Simulation summary

[HSE06 on r2SCAN geometries] 4H-SiC (P63mc) with Ga on 6.25% of the C sites (3.0×10²¹ cm⁻³), periodic array of neutral dopants, site beside 4 Si (hexagonal), at the undoped r2SCAN lattice, site symmetry 3m, no spin-orbit coupling (remark: not checked against measurements; another form is close in energy, and other methods may prefer it; one dopant per cell can't show mixed charge states): number of free charge carriers in the host bands per impurity atom = 0.00
[r²SCAN] Ge (Fd-3m) with Si on 1.85% of the Ge sites (8.1×10²⁰ cm⁻³), periodic array of neutral dopants, at the undoped r2SCAN lattice, no spin-orbit coupling, conduction band edge taken at L (remark: not checked against measurements): number of free charge carriers in the host bands per impurity atom = 0.00
[LAK on r2SCAN geometries] Lu-doped β-Ga2O3 (C2/m, 8.33% of Ga sites substituted, 3.2×10²¹ cm⁻³), uncharged dopants in a regular array, each next to 6 oxygen atoms, r2SCAN lattice as before doping, SOC ignored (remark: not checked against measurements): number of free charge carriers in the host bands per impurity atom = 0.00
[TASK on r2SCAN geometries] In2O3:Ga (Ia-3, [Ga] = 4.8×10²⁰ cm⁻³, 1.56% of In sites), neutral dopant in a periodic supercell, site coordinated by 6 O, undoped r2SCAN lattice parameters, site symmetry -3, without SOC (remark: not checked against measurements; another form is close in energy, and other methods may prefer it): number of free charge carriers in the host bands per impurity atom = 0.00
[r²SCAN] N-doped GaAs (F-43m, 6.25% of As sites substituted, 1.4×10²¹ cm⁻³), periodic dopants in the neutral charge state, lattice vectors of the r2SCAN-relaxed undoped host, spin-orbit effects omitted (remark: not checked against measurements): number of free charge carriers in the host bands per impurity atom = 0.00
[LAK on r2SCAN geometries] Sn-doped SiGe (F-43m, 8.7×10²⁰ cm⁻³, 3.7% of Si sites substituted), long-range-ordered alloy, regularly spaced neutral dopants, constrained to the pristine r2SCAN cell, no SO coupling (remark: not checked against measurements): number of free charge carriers in the host bands per impurity atom = 0.00
[HSE06 on r2SCAN geometries] cubic SiC (3C, F-43m) doped with 7.6×10²⁰ cm⁻³ Sn (1.56% of the Si sites), periodic dopants in the neutral charge state, lattice vectors of the r2SCAN-relaxed undoped host, spin-orbit effects omitted (remark: not checked against measurements): number of free charge carriers in the host bands per impurity atom = 0.00, calculated bandgap of the undoped material = 2.223 eV, calculated HOMO–LUMO gap of the doped supercell over the sampled k-points = 2.217 eV
[TASK on r2SCAN geometries] rhombohedral InGaZnO4 (R3m) with Be substituting for 11.1% of the Zn (1.4×10²¹ dopants per cm³), crystalline, separate Ga and Zn layers, periodic dopants (q = 0), undoped r2SCAN cell, w/o SOC (remark: not checked against measurements): number of free charge carriers in the host bands per impurity atom = 0.00
[r²SCAN] N-doped SiGe (F-43m, 8.7×10²⁰ cm⁻³, 3.7% of Ge sites substituted), long-range-ordered alloy, periodic impurities in the neutral charge state, lattice vectors from r2SCAN before doping, defect point group 3m, SOC off (remark: not checked against measurements; another form is close in energy, and other methods may prefer it; one dopant per cell can't show mixed charge states): number of free charge carriers in the host bands per impurity atom = 0.00
[HSE06 on r2SCAN geometries] Tl-doped InAs (F-43m, 6.25% of In sites substituted, 1.1×10²¹ cm⁻³), neutral dopants in a periodic supercell, lattice constants fixed at the undoped r2SCAN+rVV10 values, without SOC (remark: not checked against measurements): number of free charge carriers in the host bands per impurity atom = 0.00, calculated bandgap of the undoped material = 0.377 eV, calculated HOMO–LUMO gap of the doped supercell over the sampled k-points = 0.277 eV
[LAK on r2SCAN geometries] Ge (Fd-3m) with Sn on 0.463% of the Ge sites (2.0×10²⁰ cm⁻³), periodic array of neutral dopants, at the undoped r2SCAN lattice, no spin-orbit coupling, conduction band edge taken at L (remark: not checked against measurements): number of free charge carriers in the host bands per impurity atom = 0.00
[TASK on r2SCAN geometries] Al-substituted In2O3 (Ia-3, 6.25% of the In sublattice, dopant concentration 1.9×10²¹ cm⁻³), neutral dopant in a periodic supercell, site coordinated by 6 O, undoped r2SCAN lattice parameters, site symmetry -3, without SOC (remark: not checked against measurements; another form is close in energy, and other methods may prefer it): number of free charge carriers in the host bands per impurity atom = 0.00
[TASK on r2SCAN geometries] 3C polytype of SiC (F-43m) with tin substituting for 6.25% of the silicon at a dopant density of 3.0×10²¹ cm⁻³, periodic dopants in the neutral charge state, lattice vectors of the r2SCAN-relaxed undoped host, spin-orbit effects omitted (remark: not checked against measurements): number of free charge carriers in the host bands per impurity atom = 0.00
[r²SCAN] Si3Ge (P-4m2) with N on 6.25% of the Ge sites (7.5×10²⁰ cm⁻³), ordered alloy, periodic array of neutral dopants, at the undoped r2SCAN lattice, site symmetry m, no spin-orbit coupling (remark: not checked against measurements; another form is close in energy, and other methods may prefer it; one dopant per cell can't show mixed charge states): number of free charge carriers in the host bands per impurity atom = 0.00
[r²SCAN] Pb-doped SiGe (F-43m, 6.25% of Si sites substituted, 1.5×10²¹ cm⁻³), long-range-ordered alloy, regularly spaced neutral dopants, constrained to the pristine r2SCAN cell, no SO coupling (remark: not checked against measurements): number of free charge carriers in the host bands per impurity atom = 0.00
[LAK on r2SCAN geometries] SnO2 (P42/mnm) with Ti on 6.25% of the Sn sites (1.7×10²¹ cm⁻³), periodic array of neutral dopants, at the undoped r2SCAN lattice, no spin-orbit coupling (remark: not checked against measurements): number of free charge carriers in the host bands per impurity atom = 0.00
[LAK on r2SCAN geometries] Si (Fd-3m) doped with 0.781 at.% substitutional N (3.9×10²⁰ cm⁻³), non-SOC calculation, ordered array of charge-neutral dopants, undoped r2SCAN cell parameters, dopant point group 3m (remark: not checked against measurements; another form is close in energy, and other methods may prefer it; one dopant per cell can't show mixed charge states): number of free charge carriers in the host bands per impurity atom = 0.00
[r²SCAN] Si (Fd-3m) doped with 1.85 at.% substitutional Sn (9.2×10²⁰ cm⁻³), periodic dopants in the neutral charge state, lattice vectors of the r2SCAN-relaxed undoped host, spin-orbit effects omitted (remark: not checked against measurements): number of free charge carriers in the host bands per impurity atom = 0.00
[LAK on r2SCAN geometries] Al-doped β-Ga2O3 (C2/m, 4.17% of Ga sites substituted, 1.6×10²¹ cm⁻³), neutral dopants periodically arranged on C_s sites with 6-fold oxygen coordination, undoped lattice constants from r2SCAN, SOC omitted (remark: not checked against measurements; another form is close in energy, and other methods may prefer it): number of free charge carriers in the host bands per impurity atom = 0.00
[TASK on r2SCAN geometries] 4H-SiC (P63mc) with Ga on 2.08% of the C sites (1.0×10²¹ cm⁻³), periodic array of neutral dopants, site beside 4 Si (hexagonal), at the undoped r2SCAN lattice, site symmetry 3m, no spin-orbit coupling (remark: not checked against measurements; another form is close in energy, and other methods may prefer it; one dopant per cell can't show mixed charge states): number of free charge carriers in the host bands per impurity atom = 0.00
[TASK on r2SCAN geometries] Bi-doped GaAs (F-43m, 6.25% of As sites substituted, 1.4×10²¹ cm⁻³), periodic dopants in the neutral charge state, lattice vectors of the r2SCAN-relaxed undoped host, spin-orbit effects omitted (remark: not checked against measurements): number of free charge carriers in the host bands per impurity atom = 0.00
[r²SCAN] rhombohedral InGaZnO4 (R3m) with Lu substituting for 11.1% of the In (1.4×10²¹ dopants per cm³), crystalline, separate Ga and Zn layers, periodic dopants (q = 0), undoped r2SCAN cell, w/o SOC (remark: not checked against measurements): number of free charge carriers in the host bands per impurity atom = 0.00
[HSE06 on r2SCAN geometries] P42/mnm phase of SnO2 containing 1.7×10²¹ molybdenum atoms per cm³ in place of 6.25% of its tin atoms, periodic dopants in the neutral charge state, lattice vectors of the r2SCAN-relaxed undoped host, spin-orbit effects omitted (remark: not checked against measurements; one dopant per cell can't show mixed charge states): number of free charge carriers in the host bands per impurity atom = 0.00
[r²SCAN] crystalline Si3Ge (P-4m2) with 7.5×10²⁰ cm⁻³ of N impurities at 2.08% Si-site occupancy, ordered alloy, periodic array of neutral dopants, site beside 4 Si, at the undoped r2SCAN lattice, site symmetry m, no spin-orbit coupling (remark: not checked against measurements; one dopant per cell can't show mixed charge states): number of free charge carriers in the host bands per impurity atom = 0.00
[HSE06 on r2SCAN geometries] Si (Fd-3m) doped with 1.85 at.% substitutional N (9.2×10²⁰ cm⁻³), non-SOC calculation, ordered array of charge-neutral dopants, undoped r2SCAN cell parameters, dopant point group 3m (remark: not checked against measurements; another form is close in energy, and other methods may prefer it; one dopant per cell can't show mixed charge states): number of free charge carriers in the host bands per impurity atom = 0.00
[LAK on r2SCAN geometries] Se-substituted ZnO (P63mc, O-site dopant fraction 6.25%, dopant concentration 2.6×10²¹ cm⁻³), periodic dopants in the neutral charge state, lattice vectors of the r2SCAN-relaxed undoped host, spin-orbit effects omitted (remark: not checked against measurements): number of free charge carriers in the host bands per impurity atom = 0.00
[LAK on r2SCAN geometries] crystalline Si3Ge (P-4m2) with 7.5×10²⁰ cm⁻³ of C impurities at 6.25% Ge-site occupancy, long-range-ordered alloy, regularly spaced neutral dopants, constrained to the pristine r2SCAN cell, no SO coupling (remark: not checked against measurements): number of free charge carriers in the host bands per impurity atom = 0.00
[LAK on r2SCAN geometries] SnO2 (space group P42/mnm) with 3.12% of the Sn atoms replaced by Hf (8.6×10²⁰ cm⁻³), periodic dopants in the neutral charge state, lattice vectors of the r2SCAN-relaxed undoped host, spin-orbit effects omitted (remark: not checked against measurements): number of free charge carriers in the host bands per impurity atom = 0.00
[TASK on r2SCAN geometries] rhombohedral InGaZnO4 (R3m) with Ca substituting for 25% of the Zn (3.1×10²¹ dopants per cm³), crystalline, separate Ga and Zn layers, periodic dopants (q = 0), undoped r2SCAN cell, w/o SOC (remark: not checked against measurements): number of free charge carriers in the host bands per impurity atom = 0.00
[HSE06 on r2SCAN geometries] Si (Fd-3m) doped with 1.56 at.% substitutional N (7.7×10²⁰ cm⁻³), non-SOC calculation, ordered array of charge-neutral dopants, undoped r2SCAN cell parameters, dopant point group 3m (remark: not checked against measurements; another form is close in energy, and other methods may prefer it; one dopant per cell can't show mixed charge states): number of free charge carriers in the host bands per impurity atom = 0.00
[HSE06 on r2SCAN geometries] rhombohedral InGaZnO4 (R3m) with Al substituting for 11.1% of the Ga (1.4×10²¹ dopants per cm³), crystalline, separate Ga and Zn layers, periodic dopants (q = 0), undoped r2SCAN cell, w/o SOC (remark: not checked against measurements): number of free charge carriers in the host bands per impurity atom = 0.00, calculated bandgap of the undoped material = 2.995 eV, calculated HOMO–LUMO gap of the doped supercell over the sampled k-points = 3.041 eV
[r²SCAN] P42/mnm phase of SnO2 containing 1.1×10²¹ titanium atoms per cm³ in place of 4.17% of its tin atoms, periodic dopants in the neutral charge state, lattice vectors of the r2SCAN-relaxed undoped host, spin-orbit effects omitted (remark: not checked against measurements): number of free charge carriers in the host bands per impurity atom = 0.00